Calculated properties

P63/mmc TaS2(0001) on Pnma LaYO3(110), fit 2 by r²SCAN+rVV10 with HSE06 band edges (remark: this method failed a lab check: a barrier's change between two metals on one substrate) -> electron barrier height 5.54 eV, hole barrier height 0.816 eV
Ba2ZnN2(001) [I4/mmm]/BaSnO3(100) [Pm-3m] by r²SCAN+rVV10 with HSE06 band edges -> valence-band edge of Ba2ZnN2 above that of BaSnO3 2.04 eV, conduction-band edge of Ba2ZnN2 above that of BaSnO3 0.641 eV